Crystal	Case	Functional	Remark	Result
clean Si(111)-2×2 with adatoms	band of the symmetric Si-H stretch of SiH2 bonded to two Si (one mode per cell) at the reacting site after the step Si2H6(g) → Si2H5* + H* (at an adatom and the nearest rest atom (bare Si and bare Si)), supercell cross-section 1.5 nm²	rev-vdW-DF2	the product may have lower forms	harmonic wavenumber 2093 cm-1
α-cristobalite SiO2(101) with 4.9 NH2 per nm²	band of the symmetric N-H stretch of weakly hydrogen-bonded NH2 bonded to Si (the higher in wavenumber of 2 such; 3 modes per cell) at the reacting site before the step N-H* + HfCl4 → N-HfCl3* + HCl, 1.6 nm² cell	HSE06-D3(BJ)	such values missed their lab check in r2SCAN+rVV10; one of several forms of this termination	harmonic wavenumber (intensity-weighted mean) 3509 cm-1